First-principles data

LAK ΔSCF on r2SCAN geometries predicts that a Zr atom (bonded to 7 O at 2.09 to 2.39 Å; 2.3 Å from the defect's centre; 3.1 Å into the monoclinic ZrO2(010) from the electrode's outer plane) at an O vacancy (2.0 Å into the monoclinic ZrO2(010) from the electrode's outer plane) in a stack of monoclinic ZrO₂(010) slab contacted on both sides by TiN(001), with a surplus of 5.5 O atoms nm⁻² (remark: atoms' shifts narrowly missed their lab check; one small model of the interface; includes a wider rearrangement of the stack; atoms move off their sites; the defect has rebonded away from its first site; a final state screened by an electron from the metal, up to 1 eV under the poorly screened one; the oxide's binding energies are probably too high) has a difference of the Zr 3d binding energy from that of gaseous ZrF4 (the solid's counted from the Fermi level, and the gas's from the vacuum level) of -8.76 eV.